Computed values

At the r2SCAN level, Mg2Ge3O8 (space group C2/m, no. 12) shows an effective mass of electrons of 0.35 m0.
At the r2SCAN level, AuScSnS3 (space group Pnma, no. 62) shows an effective mass of electrons of 0.46 m0.
According to r²SCAN+rVV10, Tl3La2HoS6 (space group C2/m) has an effective mass of electrons of 0.96 m0.
At the r²SCAN+rVV10 level, C8H8BrNO2 (space group P2_1, no. 4) shows an effective mass of electrons of 5.00 m0.
At the r2SCAN level, Fr2TlNbO4 (space group I-4, no. 82) shows an effective mass of electrons of 0.62 m0.
At the r²SCAN+U level, NiWO(PO4)2 (space group Pnma, no. 62) shows an effective mass of electrons of 4.30 m0.
At the HSE06 + spin-orbit coupling level, InSb2Se (space group C2/m, no. 12) shows an effective mass of electrons of 0.28 m0.
According to r²SCAN+U, FePaAsO5 (space group C2/c) has an effective mass of electrons of 36.00 m0.
According to r2SCAN, K2Mg2Ge2O7 (space group P-31m, no. 162) has an effective mass of electrons of 0.42 m0.
At the r²SCAN+rVV10 level, KLiThS3 (space group Cmcm, no. 63) shows an effective mass of electrons of 0.96 m0.
According to r2SCAN, Sr2MgRhO5 (space group Cmc21) has an effective mass of electrons of 3.00 m0.
According to r2SCAN, HoTm5N6 (space group C2/m, no. 12) has an effective mass of electrons of 0.20 m0.
According to r²SCAN+rVV10, Rb2SeI4 (space group I4/mmm) has an effective mass of electrons of 0.51 m0.
At the r²SCAN+U level, BiNiIrO6 (space group P4_2nm, no. 102) shows an effective mass of electrons of 0.63 m0.
At the r²SCAN+U+rVV10 level, FePCl8 (space group Pbcm, no. 57) shows an effective mass of electrons of 34.00 m0.
According to r²SCAN+rVV10, KAs4O6At (space group P6/mmm, no. 191) has an effective mass of electrons of 0.47 m0.